Computed values

1. GaNbO4 [C2/m]: r²SCAN+D3(BJ) (remark: doubtful: it includes the strain energy of another functional's geometry) ΔHf -2.57 eV atom⁻¹
2. Hf4CN3 [P4/mmm, No. 123]: DFT (PBEsol) electronic density of states near the Fermi level (within about 0.2 eV) 0.266 states/eV per atom, G_VRH 180.9 GPa, Young's modulus (Voigt–Reuss–Hill average) 445.1 GPa, C11 507.7 GPa, C12 204.2 GPa, C13 110.3 GPa